Calculated properties

PBEsol predicts that gold-site indium in Ga3AuCa4 (Pmm2, #25) (1 out of 4) has a mean density of states in a window of roughly ±0.4 eV centred on EF of 0.628 states/eV per atom.

rSCAN predicts that Cu3Au-type Ni3Mn has a mean density of states in a window of roughly ±0.4 eV centred on EF of 0.666 states/eV per atom, a spin polarization near EF of -29.81 % and a largest on-site spin moment of 3.618 Bohr magnetons. Measurements on it find an ordered moment of 3.2 μB (for Mn, ordered alloy).

r2SCAN+rVV10 predicts that an ultrathin sheet of VP2S6 (R3, #146) (2 ML) has a WF of 6.2 eV.

r2SCAN+D3(BJ)-ATM predicts that the (010) SnZnY2 surface (P21/m, #11) (8.4-Å-thick slab) has a WF of 3.3 eV.

r2SCAN+D3(BJ) predicts that sulfur-site bismuth in SnTaSSe3 (P3m1, #156) (1 out of 4) has an a of 3.651 Å, a lattice parameter c of 12.49 Å, a mean distance between the dopant and its 3 nearest neighbours of 2.932 Å and a ΔV/V (per-atom volumes) of 2.671 %.

PBEsol gives a film, in (001) orientation, of Al2NiPd6 (~12 Å thick ({110} of the parent tetragonal lattice), outermost Al replaced by Mg) a net magnetization of 0.1 μ_B/atom.

r2SCAN predicts that Y6CSe5 (C2/m, #12) has a volume of 23 Å³ per atom.

LDA predicts that Si3Ge2C (Cmc21, #36) has an enthalpy of mixing ΔH_mix from the P63mc end members SiC and SiGe of 140.2 meV atom⁻¹.

LDA gives the (11-20) surface of NiAl (P3m1) (6.8 Å film) (remark: doubtful: it includes the strain energy of another functional's geometry) a surface energy σ of 1.7 J m⁻².

MS-PBEl gives substitutional calcium in Pd (1 out of 27) a mean density of states in a window of roughly ±0.4 eV centred on EF of 1.506 states/eV per atom.

r2SCAN+SOC gives Al4MoNb3 (I4mm, #107) a heat of formation of -0.2 eV/atom.

PBEsol predicts that tellurium-site boron in NiAs-type ScTe (25% B-doped) has a mean density of states in a window of roughly ±0.4 eV centred on EF of 0.771 states/eV per atom.

HSE12s gives a neutral missing tantalum atom in WTa2Si2 (P4/mbm, #127) (supercell of 30 atoms) a mean density of states in a window of roughly ±0.4 eV centred on EF of 0.388 states/eV per atom.

PBEsol predicts that the (001) surface of IrCo (I41/amd) (3.7 Å film) has a mean density of states in a window of roughly ±0.2 eV centred on EF of 1.868 states/eV per atom, a spin polarization near EF of -20.52 % and a largest on-site spin moment of 1.183 Bohr magnetons.

r2SCAN gives indium-site germanium (next to 4 N) in In4N3As (Cm, #8) (1 out of 16) an a of 13.67 Å, a cell length b of 3.721 Å, a lattice parameter c of 6.416 Å, a mean distance between the dopant and its 4 nearest neighbours of 2.001 Å and a ΔV/V (per-atom volumes) of -1.483 %.

PBEsol predicts that the (11-20) InCe2 surface (P63/mmc, #194) (8.1-Å-thick slab) has a mean density of states in a window of roughly ±0.2 eV centred on EF of 4.137 states/eV per atom, a spin polarization near EF of 60.59 % and a largest on-site spin moment of 0.986 Bohr magnetons.

PET-OMAD-S (machine-learned potential) gives Sn6Ru4Ca (I-42m, #121) a heat of formation of -0.3 eV/atom.

r2SCAN gives the (001) surface of RuNi4 (Immm) (18.6 Å film) a mean density of states in a window of roughly ±0.2 eV centred on EF of 1.349 states/eV per atom.

r2SCAN predicts that a neutral missing scandium atom in Pd5ScSi (P4/mmm, #123) (supercell of 28 atoms) has a mean radial shift ⟨Δr⟩ of the defect's first neighbours (negative if inward) of -0.025 Å and a largest displacement of a host atom of 0.044 Å.

r2SCAN gives Pd2Pt9V (P4/mmm, #123) (remark: doubtful: a missing or small moment may come from starting with too little spin, or none) an a of 3.912 Å and a lattice parameter c of 11.74 Å.

r2SCAN+rVV10 predicts that an ultrathin sheet of Al2Se3 (P3m1, #156) (2 ML) (remark: doubtful) has an ionization potential of 6.9 eV.

SevenNet-0 (machine-learned potential) predicts that the (010) PdRb2O2 surface (Immm, #71) (12.3-Å-thick slab) has a surface energy σ of 0.5 J m⁻².

MS1 gives SrScAgSSe2 (Cmcm) a hole effective mass mh* harmonically averaged over directions of 0.476 m₀.

r2SCAN gives the (110) ZnNiTi4 surface (P4/mmm, #123) (4.2-Å-thick slab) a WF of 4.1 eV.

MACE-MPA-0 (machine-learned potential) gives the (101) Ag5HfMg4 surface (P4/mmm, #123) (12.5-Å-thick slab) a surface energy σ of 1.1 J m⁻².

PBEsol predicts that a neutral copper antisite on the silver site in Cu2AgMg (I-4m2, #119) (supercell of 32 atoms) has a mean density of states in a window of roughly ±0.4 eV centred on EF of 0.299 states/eV per atom.

r2SCAN+SOC gives a neutral missing zirconium atom (site 1 of 3) in Zr5HfC5 (P-1, #2) (pure-element reservoirs, 33-atom supercell) (remark: doubtful: it includes the strain energy of another functional's geometry) a defect formation enthalpy ΔHf of 5.4 eV.

EAM (force field) predicts that the (100) surface of Ni2AuCu (I-4m2) (5.5 Å film) has a surface energy σ of 1.5 J m⁻².

PET-MAD-S 1.6 (machine-learned potential) predicts that Y2CuAs2 (P63/mmc) has a frequency of the lowest Γ-point optical mode (negative values denote imaginary frequencies) of 64.99 cm-1.

PBEsol predicts that mercury-site calcium in stannite HgCu2GeS4 (1 out of 4) has a substitution energy E_sub of -3.3 eV.

PBEsol gives zinc-site indium (next to 8 Ca) in Zn5AuCa6 (C2/m, #12) (1 out of 15) a substitution energy E_sub of -0.6 eV.

rVV10 gives a neutral Se interstitial in Ti2Sn2SSe7 (P3m1) (36-atom cell, from the pure elements) (remark: doubtful: the cells may differ in a second way, such as a distortion that only some of them made, so their differences needn't come from the stated change) a defect formation enthalpy ΔHf of 1.0 eV.